PBE+D3(BJ) run on Ga2TeSe (P3m1), sheet, 3 layers (remark: doubtful) finished: ionization energy = 5.18 eV
PBE0@PBE run on HfSSe (R3m, rhombohedral), sheet, 1 layer thick (remark: doubtful) finished: ionization energy = 7.34 eV